Computed values

formula & space group & case & functional & result \\
\hline
VMoAl & Cmcm & - & r2SCAN & interband ε2 (0.5 eV) 47; interband ε2 (0.75 eV) 40; interband ε2 (1 eV) 41; interband ε2 (1.25 eV) 35; interband ε2 (1.5 eV) 34; interband ε2 (2 eV) 26 \\
Ca4SnP & P4/mmm & - & r2SCAN & field gradient Vzz (Ca) -1.16 ×10²¹ V/m²; field gradient's asymmetry (Ca) 0.53; quadrupole coupling size (Ca) 1.14 MHz; highest NQR line (Ca) 0.237 MHz; field gradient Vzz (Sn) 2.55 ×10²¹ V/m²; field gradient's asymmetry (Sn) 0.00 \\
Sr3SnSe4 & Pmm2 & recoil-free γ-ray resonance absorption by tin-119 & r2SCAN+rVV10 & isomer shift against CaSnO3 or SnO2 (Sn) 3.71 mm/s; quadrupole splitting (Sn) -0.49 mm/s; field gradient Vzz (Sn) 5.84 ×10²¹ V/m²; field gradient's asymmetry (Sn) 0.35 \\
Zr2Zn2Ga & C2/m & - & r2SCAN & electrons per atom (filled shells, Ga 4p) 3.0; band centre from the Fermi level (filled shells, Ga 4p) -2.69 eV \\
Y2Ta3Si4 & P21/c & - & r2SCAN & nearest neighbours (Si–Si) 2.47 Å; nearest neighbours (Ta–Si) 2.57 Å; nearest neighbours (Y–Si) 2.82 Å \\
FeAlTiO5 & Cmc21 & - & r2SCAN+U & electron density of states mass 7.6 m_e; effective density of conduction states at 300 K 5.2e+20 per cm³; distance to the next conduction band of its spin 0.00 eV; hole mass 3.8 m_e; hole density of states mass 5.0 m_e; effective density of valence states at 300 K 2.8e+20 per cm³ \\
Na2AgRuF8 & Cmmm & - & r2SCAN & electron mass (along c) 0.51 m_e; electron mass (along a) 32 m_e \\
LaAg6Ga2 & P4/mmm & - & r2SCAN & elastic constant (C11) 118 GPa; elastic constant (C12) 59.9 GPa; elastic constant (C13) 84.9 GPa; elastic constant (C33) 105 GPa; elastic constant (C44) 47.6 GPa; elastic constant (C66) 21.7 GPa \\
La4Pt3Si & Pmm2 & - & r2SCAN & permittivity at 633 nm (ε1) -0.64; permittivity at 633 nm (ε2) 15 \\
Ba3In2(PO4)4 & P21/c & - & r2SCAN & bulk modulus 58 GPa \\
Hg2SiF6 & P-1 & - & r2SCAN+rVV10 & mean Bader basin volume (Hg) 23.7 Å³; mean Bader basin volume (Si) 2.3 Å³; mean Bader basin volume (F) 13.1 Å³ \\
La4IrSn8 & Pmm2 & - & r2SCAN & states at the Fermi level per eV per atom of its element (La 5d) 0.57; states at the Fermi level per eV per atom of its element (La 4f) 0.079; states at the Fermi level per eV per atom of its element (Ir 5d) 0.62; states at the Fermi level per eV per atom of its element (Sn 5s) 0.029; states at the Fermi level per eV per atom of its element (Sn 5p) 0.37 \\